Calculated properties

Hf at the fcc Cu Σ13 (320)[001] symmetric tilt boundary (one solute atom per 0.69 nm²) was studied in DFT-PBEsol (remark: only its sign in r2SCAN was checked against measurements), where its Rice-Wang change in the work of separation per solute atom (negative if embrittling) (solute left where the cleavage finds it) equals 1.08 eV.
Within DFT-PBEsol, Mg at the Rh/TaN coincidence phase boundary, (111) plane of Rh against the Ta-terminated (0001) plane of WC-type TaN (one solute atom per 1.00 nm², matched at 16:13 surface cells, rotated by 13.9°, TaN strained by 1.5% and 1.5%) (remark: the same calculation in r2SCAN missed its lab check; an idealized interface, with no sites tried inside the TaN; the conductor would break within itself first) is found to have a Rice-Wang change in the work of separation per solute atom (negative if embrittling) (solute on the Rh fracture surface) of -0.73 eV.
Ni substituting for Sc at the coincidence interface of Al3Sc(111) with O-terminated α-quartz SiO2(0001) (one solute atom per 0.87 nm², matched at 3:4 surface cells, rotated by 30°, SiO2 strained by 1.7% and 1.7%) was studied in DFT-r2SCAN (remark: this method missed its lab check; an idealized interface, with no sites tried inside the SiO2; the partner has distorted; a lower structure may exist; the conductor would break within itself first; the fracture surfaces are metastable; the bare oxygen-rich face may have a lower form), where its Rice-Wang change in the work of separation per solute atom (negative if embrittling) (solute on the Al3Sc fracture surface) equals -0.41 eV and its change in the work of separation per area (solute on the Al3Sc fracture surface) equals -0.08 J/m².
bcc W Σ5 (210)[001] symmetrical tilt grain boundary with Ru impurity (one solute atom per 0.90 nm²) was studied in DFT-PBEsol (remark: only its sign in r2SCAN was checked against measurements), where its Rice-Wang change in the work of separation per solute atom (negative if embrittling) (solute left where the cleavage finds it) equals -0.23 eV.
interstitial hydrogen at the (112̄1) twin boundary in TaN (WC structure type) (one solute atom per 0.66 nm²) was studied in RPBE (remark: not checked against measurements), where its Rice-Wang change in the work of separation per solute atom (negative if embrittling) (solute left where the cleavage finds it) equals -1.57 eV.
Within DFT-PBEsol, the Pd-decorated Mo(110)–bcc Ta(110) coincidence interface (one solute atom per 0.63 nm², matched at 9:8 surface cells, rotated by 19.5°, Ta strained by 1.1% and 1.1%) (remark: the same calculation in r2SCAN missed its lab check; an idealized interface, with no sites tried inside the Ta; an atom of the conductor has entered the other material) is found to have a Rice-Wang change in the work of separation per solute atom (negative if embrittling) (solute on the Ta fracture surface) of -1.83 eV.
substitutional Ni on the W sublattice at the (211) twin boundary in C11b WSi₂ (one solute atom per 0.85 nm²) was studied in DFT-PBEsol (remark: not checked against measurements), where its Rice-Wang change in the work of separation per solute atom (negative if embrittling) (solute at its most stable site on either fracture surface) equals -1.78 eV.
interstitial B at the Σ11 (113)[11̄0] STGB in CaF2-type NiSi₂ (one solute atom per 0.72 nm²) was studied in DFT-PBEsol (remark: not checked against measurements; may depend strongly on the coverage; the cut leaves faces that lie above the crystal's plain ones), where its Rice-Wang change in the work of separation per solute atom (negative if embrittling) (solute at its most stable site on either fracture surface) equals 0.27 eV.
Within RPBE, interstitial C at the coincidence interface of Pnma NiSi(010) with Ta-terminated WC-type TaN(0001) (one solute atom per 1.42 nm², matched at 5:19 surface cells, rotated by 7.4°, TaN strained by 3.5% and -3%) (remark: the same calculation in r2SCAN missed its lab check; an idealized interface, with no sites tried inside the TaN; the conductor would break within itself first) is found to have a Rice-Wang change in the work of separation per solute atom (negative if embrittling) (solute on the NiSi fracture surface) of 0.01 eV.
Within RPBE, Sb substitution for Si at the Si-terminated NiSi₂(111) ∥ Ti-terminated TiN(111) CSL interface (one solute atom per 0.88 nm², matched at 7:12 surface cells, rotated by 10.9°, TiN strained by -2.8% and -2.8%) (remark: the same calculation in r2SCAN missed its lab check; an idealized interface, with no sites tried inside the TiN; the conductor would break within itself first) is found to have a Rice-Wang change in the work of separation per solute atom (negative if embrittling) (solute on the NiSi2 fracture surface) of -1.29 eV.
Mn-segregated Cu(111)/Mo(110) coincidence interface (one solute atom per 1.11 nm², matched at 10:8 surface cells, rotated by 5.3°, Mo strained by 0.3% and -1.7%) was studied in RPBE (remark: the same calculation in r2SCAN missed its lab check; an idealized interface, with no sites tried inside the Mo; the conductor would break within itself first), where its Rice-Wang change in the work of separation per solute atom (negative if embrittling) (solute on the Cu fracture surface) equals 0.26 eV.
Y at the coincidence interface of Cu(111) with bcc Ta(110) (one solute atom per 0.78 nm², matched at 14:10 surface cells, rotated by 10.2°, Ta strained by 3.1% and -2.7%) was studied in RPBE (remark: the same calculation in r2SCAN missed its lab check; an idealized interface, with no sites tried inside the Ta; the conductor would break within itself first), where its Rice-Wang change in the work of separation per solute atom (negative if embrittling) (solute on the Cu fracture surface) equals -0.48 eV.